DFT results

VInO2 (R-3m, no. 166) | DFT-PBEsol (remark: without LO-TO splitting) | highest zone-center phonon: 497 cm-1